DFT results

4H-carborundum (#186), B–Mg complex (B_Si–Mg_Si), 4H polytype, charge -1, spin 1, on the quasi-cubic site of Si and the quasi-cubic site of Si, about C1 symmetry, nucleus: C with 3 Si at 1.85 to 1.86 Å and 1 Mg at 2.16 Å, 3.53 Å from the atom with the most spin | HSE06 hybrid DFT (remark: the ground state is unsure) | principal ¹³C hyperfine value (smallest in size) -1.39 MHz | principal ¹³C hyperfine value (middle in size) -2.74 MHz | principal ¹³C hyperfine value (largest in size) 71.5 MHz | core-polarization part of the isotropic ¹³C hyperfine coupling -28.9 MHz